Q: What does MACE-MPA-0 (machine-learned potential) give for rhombohedral double perovskite Ba<sub>2</sub>BiSbO<sub>6</sub>?
A: The E<sub>form</sub> is -2.20 eV atom⁻¹.

Task: estimate the HSE06 result for WOs<sub>3</sub> (space group Pmmn, orthorhombic).
Answer: atomic volume 14.3 Å³/atom

Q: What does PET-MAD-S 1.6 (machine-learned potential) give for HgZn<sub>4</sub>S<sub>3</sub>Se<sub>2</sub> (space group Imm2, orthorhombic)?
A: The atomic volume is 22.0 Å³/atom.

Task: estimate the PBEsol result for GeAs<sub>2</sub>O<sub>7</sub> (space group P6<sub>3</sub>/m, hexagonal).
Answer: E<sub>form</sub> -1.34 eV atom⁻¹

Task: estimate the PET-OMat-S (machine-learned potential) result for Ni2AgCu2 (space group I4mm).
Answer: elastic constant C<sub>44</sub> 77.19 GPa, Poisson's ratio from the Hill-averaged bulk and shear moduli 0.345, aggregate compressional wave velocity V<sub>P</sub> 4.748 km s⁻¹, transverse wave speed c<sub>T</sub> in a polycrystalline solid 2.309 km s⁻¹ and Θ<sub>D</sub> (elastic) 332.4 K

Q: What does PBEsol give for Hf<sub>3</sub>ZrNi<sub>4</sub>Ga<sub>2</sub>Sb<sub>2</sub> (space group C2, monoclinic) (+2.4% strain along the [001] axis, no transverse cell relaxation)?
A: The theoretical minimum direct band gap is 0.413 eV.

Task: estimate the PBEsol result for Ba4In4AsP3 (space group Pm).
Answer: E<sub>form</sub> -0.79 eV atom⁻¹

Task: estimate the PBEsol result for Eu<sub>3</sub>Bi<sub>2</sub> (space group R-3c, rhombohedral).
Answer: lowest optical phonon frequency at Γ (imaginary shown as negative) 30.07 cm-1

Task: estimate the PET-OMat-S (machine-learned potential) result for W2Cu5Pt7Pd2 (space group I-42m).
Answer: E<sub>form</sub> -0.11 eV atom⁻¹

In the lab, AgGaS2 (I-42d) shows a band gap of 2.73 eV (chalcopyrite, 300 K).
Q: What does LDA (VWN) give for chalcopyrite AgGaS2 (space group I-42d)?
A: The theoretical bandgap energy is 0.86 eV.

Task: estimate the PBEsol result for Cd<sub>4</sub>MgHgSe<sub>4</sub>Te<sub>2</sub> (space group Pmm2, orthorhombic).
Answer: atomic volume 29.9 Å³/atom

Q: What does MACE-MPA-0 (machine-learned potential) give for LuNi<sub>3</sub>Si<sub>2</sub> (space group P6/mmm, hexagonal)?
A: The E<sub>form</sub> is -0.74 eV atom⁻¹.